DFT results

crystal; case; theory; Bader charge of C (ground state) [e]; Bader charge of C (with the core hole, counting its charge) [e]; adsorbate's gain of Bader electrons with the core hole (which overstates the charge transfer)
adsorbate-free Mo (110) facet; C atom (bonded to H and 2 N, and to 2 Mo of the surface) of intact adsorbed 1,2,4-triazole, coverage 0.89 per nm²; r²SCAN on r²SCAN+rVV10 geometries; 0.33; -0.54; 0.76